HISS run on HgRb2Se4Si [I-42m, tetragonal] finished: bulk modulus B_0 = 22 GPa
MACE-MPA-0 (machine-learned potential) run on BaGe2PtSn [I4mm, tetragonal] finished: bulk modulus B_0 = 68 GPa
DFT-PBEsol run on AuBi3Fe [P21/m, monoclinic] finished: bulk modulus B_0 = 64 GPa
MACE-MPA-0 (machine-learned potential) run on AgCaNi [Imma, orthorhombic] finished: bulk modulus B_0 = 62 GPa